Cl on O's site in amorphous In-Ga-Zn oxide (In:Ga:Zn = 2:1:1), mean over sites, Fermi level at the conduction band minimum, against ½Cl2 and ½O2 by DD-PBE0 (remark: a learned potential made the glass; not checked against measurements; some of its traps are shallow in r2SCAN, and may ionise in a larger cell) → formation energy (charge -1) 2.58 eV
hydrogenated amorphous SiCN with 39 atomic percent hydrogen (simulated as Si₃₆N₂₂C₂₈H₅₄), one CO2 molecule, at one cell's bottleneck, centred 2.18 Å from the nearest atom of the undisturbed glass, closest contact O to H 2.37 Å, at the transition state by r2SCAN+rVV10 (remark: the glass is a bond-switching model; for the intact gas, which may also react with the glass; the top is approximate, as no saddle converged) → harmonic wavenumber of the guest with the glass held still (7th highest mode) 80 cm-1, harmonic wavenumber of the guest with the glass held still (8th highest mode) 40 cm-1
HfO₂(001) (monoclinic, clean surface), O atom (bonded to H and C, and to 2 Hf of the surface; donating an H bond to O) of intact adsorbed EtOH, coverage 0.95 per nm² by r2SCAN+rVV10 (remark: the surface is metastable, as it has a lower form; at best metastable, as a reacted form is lower) → bond length O-H 1.00 Å, bond length O-C 1.47 Å, shortest bond length O-Hf (to the surface) 2.32 Å, longest bond length O-Hf (to the surface) 2.46 Å, hydrogen-bond length from H to its acceptor (donated to O) 1.74 Å, height above the adsorbate-free surface's top heavy atom 0.7 Å
adsorbate-free Rh(111), S atom (bonded to 3 Rh of the surface) of adsorbed atomic S, coverage 1.01 per nm² by r2SCAN ΔSCF on r2SCAN+rVV10 geometries (remark: not checked against measurements) → core-level S 2p3/2 binding-energy shift (relative to S bonded to 2 H in gaseous H2S, after adding the adsorbate-free surface's work function) -3.51 eV, initial-state part of the S 2p3/2 shift (relative to S bonded to 2 H in gaseous H2S, after adding the adsorbate-free surface's work function) 1.27 eV, final-state (screening) part of the S 2p3/2 shift (relative to S bonded to 2 H in gaseous H2S, after adding the adsorbate-free surface's work function) -4.78 eV
freestanding (011)-oriented ZrO₂ thin film 8 cation layers thick, cut from the ferroelectric orthorhombic Pca2_1 phase, polar axis c, with 2 × (O replaced by 2 F) on each face per 38 Å² cell by r2SCAN+rVV10 (remark: not checked against measurements; it may have no barrier to the lower form; only metastable; the k-mesh can miss a band edge) → ionisation energy (polarization's positive face) 8.32 eV, ionisation energy (polarization's negative face) 9.78 eV, electron affinity (polarization's positive face) 4.87 eV, electron affinity (polarization's negative face) 6.33 eV, calculated band gap (counting any surface states) 3.45 eV
t-Hf₀.₅Zr₀.₅O₂:Ba (P42/nmc) with 3.12% Ba on the cation sublattice and 1.56% charge-compensating V_O on the O sublattice, clamped to the polar phase's (111) plane at 0% biaxial strain, in its own lowest orientation, one quasi-random Zr16Hf15BaO63 cell by r2SCAN (remark: not checked against measurements; the tetragonal cell is distorted, and is tetragonal only on average) → shortest edge of the pseudocubic cell 5.124 Å, middle edge of the pseudocubic cell 5.153 Å, longest edge of the pseudocubic cell 5.182 Å
the gas-phase dissociative ionization e⁻ + NiCl2(NHMe2) → NiCl2 + HNMe2⁺ + 2 e⁻ by PBE0-D3(BJ)//ωB97X-D3(BJ) (remark: not checked against measurements) → thermochemical threshold energy at 0 K 9.46 eV
stack of α-In2Se3-type Ga2Se3 (fourfold side down), α-In2Se3-type Ga2Se3 (fourfold side up) and α-In2Se3-type Ga2Se3 (fourfold side down) (bottom to top) in AbBcA BcAaB AbBcA stacking, sites lettered from the bottom, anions in capitals by r2SCAN+rVV10 (remark: not checked against measurements) → valence band maximum relative to the vacuum above (at 0.32 of the way from Γ to M) -6.352 eV, share of the valence band maximum on layer 1 from the bottom 52 %, share of the valence band maximum on layer 2 from the bottom 48 %, share of the valence band maximum on layer 3 from the bottom 1 %, conduction band minimum relative to the vacuum above (at Γ) -5.144 eV, share of the conduction band minimum on layer 1 from the bottom 18 %
electron-induced heterolytic cleavage RuH₂F₂ → RuHF₂⁺ + H⁻ in the gas phase by B2GP-PLYP-D3(BJ)//ωB97X-D3(BJ) (remark: not checked against measurements) → thermochemical threshold energy at 0 K 12.41 eV
SF6 adsorbed on amorphous InGaZnO4 with 6.9 OH per nm², coverage 0.86 per nm², intact by HSE06-D3//r2SCAN+rVV10 (remark: not checked against measurements; one small patch, and a learned potential made the glass; the surface is metastable, as it has a lower form) → adsorption energy (negative if bound) -0.35 eV
SiHBr surface species on a NbSi₂(101̄2) slab with silicon termination by optB88-vdW//rev-vdW-DF2 (remark: the same calculation in rev-vdW-DF2 missed its lab check) → formation energy (against SiH4(g), HBr(g) and H2(g)) -1.59 eV
neutral Ca atom interacting with a second neutral Ca atom in vacuum, lowest electronic state found, spin-unrestricted by scalar-relativistic r2SCAN → net number of unpaired spins (0.6 Å apart) 2, net number of unpaired spins (0.7 Å apart) 2, net number of unpaired spins (0.8 Å apart) 4, net number of unpaired spins (0.9 Å apart) 4, net number of unpaired spins (1 Å apart) 4, net number of unpaired spins (1.1 Å apart) 2
one Mo atom on suspended single-layer 1H-MoS₂ with one O substituting for S on the upper side, where it lands from above by r2SCAN+rVV10 (remark: this method missed its lab check) → height above the sheet's mid-plane 2.29 Å
Cl/Si(100)-(2×1) (1 ML, one Cl per dimer atom), surface Cl atom (bonded to Hf of the adsorbate; 0.9 Å below the adsorbate-free surface's top heavy atom) beside reacted Hf(OMe)4 (turned into C4H12Cl2HfO4 (with Cl2 from the slab, on Si)), coverage 0.85 per nm² by r2SCAN+rVV10 (remark: other products may be lower) → bond length Cl-Hf (to the adsorbate) 2.50 Å
gas-phase reaction Hf(NEt2)4 → HfH(NEt2)3 + EtN=CHMe by transition-state theory on PBE0-D3(BJ) (remark: not checked against measurements; the saddle lies below the separated products) → log10 of the high-pressure rate constant in s⁻¹ (200 °C) -6.4, log10 of the high-pressure rate constant in s⁻¹ (300 °C) -3.0, log10 of the high-pressure rate constant in s⁻¹ (400 °C) -0.6
amorphous indium zinc oxide with an atomic In:Zn ratio of 5:1, In atom (bonded to 5 O and 1 H; to 6 O without the defect; 2.31 Å from the defect) at an O vacancy holding one H (charge +1; as H on metal; the missing O was bonded to 3 In and 1 Zn; nearest metals In at 2.0 Å, Zn at 2.5 Å, In at 2.6 Å, In at 2.8 Å and In at 3.0 Å) by r2SCAN (remark: such values missed their lab check, which had only other elements; a learned potential made the glass; the sign means little, as η is near 1) → quadrupole coupling C_Q of ¹¹⁵In 154 MHz, field-gradient asymmetry η 0.98